Simulation summary

1. (100) O6Ta2Zn surface [Imm2], 8.4 Å film: HSE06 hybrid DFT conduction band minimum below the vacuum level 3.05 eV
2. CaAl4O7 [C2/c], Ni substituting for Al (site 2 of 2), 1 in 16: PBEsol+DMFT largest screened d-shell local moment in the paramagnetic phase 2.691 Bohr magnetons, maximum instantaneous local moment of a d shell 2.737 Bohr magnetons
3. tetradymite-type Sb2SeTe2 [R-3m], Al substituting for Sb, 1 in 14: r²SCAN+SOC (remark: doubtful: it includes the strain energy of another functional's geometry) ΔE_sub -1.06 eV
4. (110) AuIn2La3MgPt2 surface [Amm2], 8.0 Å film: r²SCAN+SOC (remark: doubtful: it includes the strain energy of another functional's geometry) γ_surf 1.11 J/m2